DFT results

At the MACE-MPA-0 (machine-learned potential) level, a Zr substitutional on Ti (Zr_{Ti}) (site 3 of 3) in Al2C2CrTi3 (space group P3m1) (site fraction 1/12) shows a substitution energy of 0.63 eV.
At the hybrid DFT (HSE06) level, a C substitutional on N (C_{N}) (site 2 of 3) in AlGa2N3 (space group Cc) (site fraction 1/24) shows a substitution energy of 4.24 eV.